## Ac3SnSe2 in C2/c
r²SCAN+rVV10 results
median-to-maximum ratio of the plasma frequencies along the three principal axes: 1
total solar absorptance of a smooth, flat surface: 65 %
luminous transmittance in daylight (10 nm film): 52 %
−Re(ε)/Im(ε) at a wavelength of 633 nm: 0.00
633 nm reflectivity: 29 %
variation of reflectance R with polarisation at 633 nm: 0 points

## InCrTeO6 in P321
DFT (r2SCAN) results
shear modulus: 88 GPa
Young's modulus: 227 GPa

## ScCrTeO6 in P321
DFT (r2SCAN) results
frequency of the lowest Γ-point optical mode: 129 cm⁻¹

## ZnIn2SnP4 in I-42m
TASK results
theoretical TASK band gap indirectness (E_dir − E_g): 0.00 eV